Computed values

Task: estimate the PBEsol+DMFT on the frontier bands at 600 K, paramagnetic result for LuTiO3 (Pnma, #62) (bands: pbesol, kelvin: 600).
Answer: E_g from paramagnetic frontier-band DMFT 1.9 eV, long-lived local moment along one axis from paramagnetic DMFT on the frontier bands 1 Bohr magnetons and instantaneous local magnetic moment along one axis from DMFT on the frontier bands 1 Bohr magnetons